- short-circuited TiN(111)/ZrO2(001)/TiN(111) capacitor with a polar Pca2_1 film and Ti-terminated electrodes, 8 cation planes thick, rock-salt TiN strained to fit the film, abrupt single-domain model, polarization counted from cubic fluorite, with 1 O added for each outermost cation at its top interface: PBEsol with a finer k-mesh on r2SCAN+rVV10 geometries (remark: not checked against measurements) areal energy difference ΔE/A (polarised up minus polarised down) -0.30 J m-2
- short-circuited CoSi2(001)/Hf0.5Zr0.5O2(001)/CoSi2(001) capacitor with a ferroelectric Pca2_1 film and Si-terminated electrodes, 8 cation planes thick, ordered alloy, fluorite-type CoSi2 strained to fit the film, abrupt single-domain model, polarization counted from cubic fluorite, with 1/2 O added and 1/2 H added for each outermost cation at its top interface: PBEsol with a finer k-mesh on r2SCAN+rVV10 geometries (remark: not checked against measurements; the electrode is strained by up to 5.1%; an electrode reconstructed) areal energy difference ΔE/A (polarised up minus polarised down) 0.34 J m-2
- polar Pca2_1 Hf0.5Zr0.5O2(001) slab between the (110) faces of two molybdenum electrodes shorted together, 8 cation planes thick, ordered alloy, bcc Mo strained to the oxide's in-plane lattice, abrupt single-domain model, P relative to fluorite (cubic), top Mo electrode with its interface plane replaced by Ti: r2SCAN+rVV10 (remark: not checked against measurements) areal energy difference ΔE/A (polarised up minus polarised down) 0.64 J m-2, top-electrode voltage at which both polarization states are equally stable (to first order) -0.64 V
- shorted thin-film capacitor of wurtzite-structured Al0.67Sc0.33N(0001) with Ti-terminated TiN(111) as top and bottom electrodes, 8 cation planes thick, ordered alloy with zigzag chains of the rarer cation, rock-salt TiN strained to fit the film, single domain, with Al in place of the metal of the electrode's first plane at its top interface: PBEsol with a finer k-mesh on r2SCAN+rVV10 geometries (remark: not checked against measurements; the electrode is strained by up to 5.6%; an interface reacted) areal energy difference ΔE/A (polarised up minus polarised down) -1.25 J m-2